crystal	space group	case	theory	result
AlBiS$_{2}$	C2/m, no. 12	-	r2SCAN	a-axis lattice constant 6.096 Å; lattice constant b 3.523 Å; lattice parameter c 8.439 Å
BaMg$_{2}$MnSe$_{4}$	Cmcm, no. 63	neutral Se-site vacancy (next to 3 Mg and 1 Mn), 32-atom cell	r2SCAN	mean outward displacement of first-shell atoms from the defect site -0.326 Å; largest displacement magnitude among host-lattice atoms 1.357 Å
Cu$_{2}$Ni$_{3}$Ge$_{2}$	R-3m, no. 166	-	PBEsol	electronic density of states near the Fermi level (within about 0.4 eV) 0.468 states/eV per atom
Pd3Ag	P63/mmc	(0001) surface, 6.9 Å film	PBEsol	electron work function 5.28 eV